Compound & Space group & System & Functional & Remark & Highest Γ-point phonon frequency [cm-1] \\
\hline
tetragonal Sc-Rh-Ni compound Sc$_{2}$RhNi & P4/mmm & - & vdW-DF-cx & without LO-TO splitting & 308 \\
2H-BaNiO3 & - & +1.5% biaxial (10-10) strain at constant perpendicular cell length & DFT (r2SCAN) & without LO-TO splitting & 635 \\
ZnGaAlSeTe3 & P1 & on the lattice of ZnInAlSeTe3 & hybrid DFT (HSE06) & without LO-TO splitting & 327 \\
trigonal TiSiC$_{2}$ & P3m1 & - & PET-OMAD-S (machine-learned potential) & without LO-TO splitting & 727 \\
hexagonal lanthanum gold germanide LaAuGe & P-6m2 & - & PET-OMat-S (machine-learned potential) & without LO-TO splitting & 186 \\
trigonal Ti$_{2}$TaS$_{5}$Se & P3m1 & at 6 GPa & r2SCAN+D3(BJ) & without LO-TO splitting & 434 \\
tetragonal Mo-Ni-Al compound MoNi$_{2}$Al$_{3}$ & P4/mmm & - & DFT (PBEsol) & without LO-TO splitting & 353 \\
tetragonal Ta-Pd-Ni compound TaPd$_{2}$Ni & P4/mmm & -2.4% biaxial strain in the (001) plane & HSE03 & without LO-TO splitting & 249 \\
rhombohedral LaHBrI & R3m & at 1 GPa & rVV10 & without LO-TO splitting & 962 \\
Zr6NiIn2 & P-62m & - & hybrid DFT (HSE06) & without LO-TO splitting & 213 \\
monoclinic NbSe$_{2}$Br$_{2}$ & C2/m & - & r2SCAN+D3(BJ) & without LO-TO splitting & 348 \\
orthorhombic lanthanum copper oxide LaCuO$_{3}$ & Ama2 & - & SevenNet-l3i5 (machine-learned potential) & without LO-TO splitting & 618 \\
ZrWAg & P4/nmm & - & PET-OMAD-S (machine-learned potential) & without LO-TO splitting & 211 \\
monoclinic In$_{3}$GaP$_{3}$As & Cm & -2.4% biaxial strain in the (001) plane & DFT (r2SCAN) & without LO-TO splitting & 369 \\
L12 TaIr3 & Pm-3m & at 2 GPa & DFT (PBEsol) & without LO-TO splitting & 182 \\
α-Ti & P6$_{3}$/mmc & +2.4% biaxial strain in the (10-10) plane, other dimensions held & AM05 & without LO-TO splitting & 153 \\
orthorhombic tin carbide Sn$_{7}$C & Pmm2 & +1.5% uniaxial strain along [001], other dimensions held & hybrid DFT (HSE06) & without LO-TO splitting & 513 \\
NaCu2VSe4 & P-42m & - & BLYP & without LO-TO splitting & 327 \\
MoTa2NbC4 & Pmmm & - & DFT (PBEsol) & without LO-TO splitting & 697 \\
orthorhombic Fr$_{2}$CuAgTiSe$_{4}$ & C222 & on the lattice of Fr2CuAgTiTe4 & DFT (r2SCAN) & without LO-TO splitting & 316 \\
cubic Ti-Rh-In compound TiRh$_{2}$In & Fm-3m & - & DFT (LDA) & without LO-TO splitting & 208 \\
Ge7Si & Cm & +4.5% shear strain between [100] and [010] & DFT (r2SCAN) & without LO-TO splitting & 394 \\
Sr3TaN3 & Cmcm & - & MACE-MPA-0 (machine-learned potential) & without LO-TO splitting & 711 \\
tetragonal BiOBr & P4/nmm & - & MACE-MPA-0 (machine-learned potential) & doubtful: it relaxed to a cell whose proportions differ from the given one's by over 8%; without LO-TO splitting & 481 \\